r2SCAN meta-GGA run on amorphous In-Zn oxide (In:Zn = 1:2), In atom (bonded to 5 O; 3.71 Å from the defect) at an O vacancy holding one H (charge +1; as H on metal; the missing O was bonded to 2 In and 2 Zn; nearest metals Zn at 2.0 Å, Zn at 2.1 Å, In at 2.1 Å, In at 2.4 Å and Zn at 3.4 Å) (remark: not checked against measurements; a learned potential made the glass; without the cell's charged background, about 0.2 eV higher per unit of positive charge; with the core hole its sign may differ) finished: initial-state In 1s binding-energy shift (relative to its element's mean in the defect-free film) = 0.16 eV, initial-state In 1s binding-energy shift (relative to the same atom without the defect) = 0.01 eV
r2SCAN-D4//ωB97X-D3(BJ) run on gaseous FeCl2(CO)3, name: tricarbonyldichloroiron (remark: not checked against measurements; a ground state's spin is unsure) finished: vertical ionization energy = 8.71 eV, adiabatic ionization energy = 8.41 eV, vertical electron affinity = 1.88 eV, adiabatic electron affinity = 3.86 eV
r2SCAN+rVV10 run on rearranged bare β-Ga2O3(010) after HF adsorption to a coverage of 7.3 nm⁻², 1.37 nm² cell (remark: a rebuilt layer, which a real surface needn't reach) finished: mean Bader charge (added F bonded to 1 Ga) = -0.75 e, mean F-Ga bond length (added F bonded to 1 Ga) = 1.796 Å
PBEsol at r2SCAN's lattice run on α-quartz SiO2 (space group P3221), interstitial H next to interstitial O, charge +1, C1 symmetry finished: distance H···O (to the nearest acceptor that the defect's H faces) = 1.58 Å, bond length O-H (at the defect) = 1.022 Å
RPBE on rescaled r2SCAN geometries run on elemental rhodium (space group Fm-3m, No. 225), freestanding 1.76 nm (111) film, 8 atomic layers, with 8 O atoms/nm² adsorbed in an ordered layer on the top face (remark: this method missed its lab check on elements' work functions) finished: work function (mean of the top and bottom faces) = 5.44 eV
HSE06 hybrid DFT run on amorphous In-Ga-Zn-O (In:Ga:Zn = 3:2:1), O vacancy (charge +1; the missing O was bonded to 3 In; nearest metals In at 2.1 Å, In at 2.2 Å, In at 2.3 Å, Ga at 3.0 Å and Ga at 3.4 Å) (remark: not checked against measurements; a learned potential made the glass; it may ionize in a larger cell) finished: energy relative to the mean of the two neighbouring charge states (positive if this form is never stable) = 1.00 eV
r2SCAN+rVV10 run on a-HfO2 (6.7 OH/nm²), reaction O-H* + HfCp(NMe2)3 → O-Hf(C5H5)(NMe2)2* + HNMe2 (HfCp(NMe2)3 = (cyclopentadienyl)tris(dimethylamido)hafnium) at a full inhibitor layer of benzenethiol (bound by PhSH + OH* → C6H5S* + H2O; 4.2 per nm²), less one molecule per cell,, 1.19 nm² cell (remark: not checked against measurements; a surface atom is drawn up, over an unknown barrier; one patch of a glass that a learned potential made) finished: reaction energy (from the separated reactants to the adsorbed products) = -0.84 eV, reaction energy (from the separated reactants to the separated products) = -0.33 eV
r2SCAN+rVV10 run on CF2 on the bare Y2O3(111) surface, bixbyite structure, coverage 0.52 per nm², intact (remark: at best metastable, as a reacted form is lower in r2SCAN+rVV10) finished: deformation energy of the surface = 0.80 eV, deformation energy of the adsorbate = 0.97 eV, interaction energy of the deformed adsorbate and surface = -4.11 eV, nonlocal dispersion term of the adsorption energy = -0.20 eV, zero-point energy change on adsorption = 0.07 eV, highest harmonic wavenumber of the adsorbate = 1112 cm-1
scalar-relativistic r2SCAN run on single gas-phase pair of neutral B and Si atoms, lowest electronic state found finished: energy of the next electron configuration found above the lowest (1.4 Å apart) = 0.40 eV, energy of the next electron configuration found above the lowest (1.5 Å apart) = 0.05 eV, energy of the next electron configuration found above the lowest (1.6 Å apart) = 0.50 eV
r2SCAN+rVV10 run on clean TiN(100) surface, reaction Hf(NMe2)4 → C8H23HfN4* + H* (by C-H scission, on the surface's metal atoms; Hf(NMe2)4 = tetrakis(dimethylamido)hafnium) at a full inhibitor layer of pyridine (bound by pyridine → C5H4N* + ½ H2; 4.5 per nm²), less one molecule per cell,, 1.78 nm² cell finished: reacting C-H distance at the transition state = 1.79 Å, reacting H-Ti distance at the transition state = 2.12 Å, reacting C-Ti distance at the transition state = 2.30 Å
HSE06 ΔSCF on r2SCAN+rVV10 geometries run on bare (100)-oriented silicon surface with asymmetric dimers in a primitive (2×2) pattern, O atom (in ClMoO2; bonded to Mo) of the adsorbed product of the step MoO2Cl2 → MoO2Cl* + Cl*, coverage 0.85 per nm² (remark: not checked against measurements; the product may have lower forms; less sure, as electrons probably drifted into a level that the hole pulls down) finished: core-level O 1s binding-energy shift (relative to O bonded to Mo in gaseous MoO2Cl2) = -2.66 eV
rev-vdW-DF2 run on BH3(ads) → BH2(ads) + H(ads) on the Mo(321) surface finished: B-H distance in the transition state (breaking bond) = 1.68 Å, magnitude of the transition state's imaginary frequency (rigid slab) = 534 cm-1, net Bader charge on the adsorbate in the transition state = -0.93 e, zero-point correction to the forward barrier = -0.06 eV
ωB97M-V//ωB97X-D3(BJ) run on gas-phase ion-pair formation e⁻ + HfMe(OMe) → HfMe⁺ + OCH3⁻ + e⁻ (remark: not checked against measurements; spin-contaminated) finished: thermochemical threshold energy at 0 K = 10.02 eV
r2SCAN+rVV10 run on 2L BN (parallel stacking, Ab Bc → Ab Ca sliding), sites lettered from the bottom, anions in capitals finished: lattice constant (fixed at the lone layer's) = 2.498 Å, change in the electrostatic potential step (vacuum above minus below) = -230.2 mV, switchable 2D polarization (half the magnitude of the change in the vertical dipole per area) = 1.019 pC/m
dielectric-dependent range-separated hybrid r2SCAN run on Bi on S's site in free-standing monolayer 2H-WS2 (remark: such values missed their lab check) finished: transition level above valence band (+1/0) = 0.37 eV, transition level below conduction band (+1/0) = 2.56 eV, transition level relative to the vacuum level (+1/0) = -6.06 eV, transition level above valence band (0/-1) = 1.39 eV, transition level below conduction band (0/-1) = 1.54 eV, transition level relative to the vacuum level (0/-1) = -5.04 eV
HSE06 on r2SCAN+rVV10 geometries run on P21/c Hf0.5Zr0.5O2 with 3.12% of the cations replaced by Ga and 3.12% by Ta, stress-free, one quasi-random Hf15Zr15GaTaO64 cell (remark: not checked against measurements) finished: highest filled level relative to the polar Pca21 phase's (aligned at the anions) = 0.02 eV, lowest empty level relative to the polar Pca21 phase's (aligned at the anions) = -0.10 eV
r2SCAN+rVV10 run on gadolinium-doped wurtzite GaN (33.3% of cation sites), (0001) film at +2% biaxial strain, one quasi-random Ga32Gd16N48 cell, single domain finished: clamped-ion piezoelectric constant e33 = -0.76 C/m², internal-strain part of the piezoelectric constant e33 = 2.66 C/m², clamped-ion elastic constant C33 = 323 GPa
r2SCAN+rVV10 on rescaled r2SCAN geometries run on NiAl (space group Pm-3m), interstitial F, most stable site, F next to 2 Al and 2 Ni, F taken from F2 gas (remark: not checked against measurements) finished: solution energy (without zero-point energy) = 0.07 eV, solution energy (with zero-point energy from r2SCAN) = 0.10 eV
transition-state theory on r2SCAN+rVV10 run on Ru (0001), bare, methoxo(methyl)bis(methylcyclopentadienyl)hafnium adsorbed on a full inhibitor layer of pyridine (bound by pyridine → pyridine*; 2.5 per nm²), 1.57 nm² cell (remark: not checked against measurements; with estimated vibrations) finished: Arrhenius activation energy of molecular desorption (250 °C) = 0.80 eV, log10 of the prefactor of molecular desorption in s⁻¹ (250 °C) = 18.8, log10 of the rate constant of molecular desorption in s⁻¹ (150 °C) = 9.2, log10 of the rate constant of molecular desorption in s⁻¹ (250 °C) = 11.0, log10 of the rate constant of molecular desorption in s⁻¹ (350 °C) = 12.2
r2SCAN+rVV10 run on amorphous Al2O3 with 7.2 OH per nm², reaction O-[C3H9Si]* + Hf(NMe2)4 → O-Hf(NMe2)3* + [C3H9Si]NMe2 (Hf(NMe2)4 = tetrakis(dimethylamido)hafnium) at a full inhibitor layer of (dimethylamino)trimethylsilane (bound by SiMe3(NMe2) + H* → SiC3H9* + C2H7N; 2.7 per nm²), less one molecule per cell,, 1.11 nm² cell (remark: one patch of a glass that a learned potential made; the slab has a lower form) finished: reacting Si-N distance at the transition state = 1.91 Å, reacting Hf-O distance at the transition state = 2.14 Å, reacting Si-O distance at the transition state = 2.06 Å, reacting Hf-N distance at the transition state = 2.26 Å
B3LYP-D4/C-PCM run on germanium Ge-Ge bond oxidation (aqueous, oxidizer H2O2, cluster model Ge(OH)3-GeH3), 3 further explicit waters, etchant at 1 mol/L, multistep oxidation (remark: this method missed its lab check; ωB97M-V's barriers for Ge and SiGe are far above those from measured etch rates) finished: Gibbs energy rise at 25 °C (between the two points that set ωB97M-V's barrier) = 106.0 kJ/mol
RPBE//rev-vdW-DF2 run on CO adsorbed on Mo/Si-terminated tetragonal MoSi2(110) (remark: the same calculation in rev-vdW-DF2 missed its lab check on binding energies) finished: harmonic free energy of adsorption at 10 Pa (200 °C) = -0.48 eV, harmonic free energy of adsorption at 10 Pa (300 °C) = -0.26 eV, harmonic free energy of adsorption at 10 Pa (400 °C) = -0.03 eV
CCSD(T)//ωB97X-D3(BJ) run on gas-phase dissociation YH(vinyl)2 → Y(vinyl)2 + H (remark: not checked against measurements) finished: bond dissociation energy at 0 K = 3.11 eV
LAK on r2SCAN geometries run on low-density amorphous structure of InGaZnO4 at 5.24 grams per cubic centimetre, In atom (bonded to 5 O; 2.56 Å from the defect) at an O vacancy holding one H (charge -1; as H on metal; the missing O was bonded to 2 In and 1 Ga; nearest metals In at 1.6 Å, In at 2.0 Å, In at 2.9 Å, In at 3.5 Å and Ga at 3.5 Å) (remark: such values missed their lab check, which had only other elements; a learned potential made the glass; metals trap two of the electrons, and in HSE06 such forms are almost never as stable as charge +1) finished: quadrupole coupling C_Q of ¹¹⁵In = 335 MHz